pristine Ru(0001), surface Ru atom (bonded to 9 Ru, and to Co of the adsorbate; level with the adsorbate-free surface's top heavy atom) beside reacted CoCp(CO)2 (split into C6H5CoO (on Ru) and CO (on Ru)), coverage 0.99 per nm² by r2SCAN+rVV10 (remark: other products may be lower) => lower end of the Ru–Ru bond-length range 2.57 Å, longest Ru–Ru bond length 2.73 Å, bond length between surface Ru and adsorbate Co 2.48 Å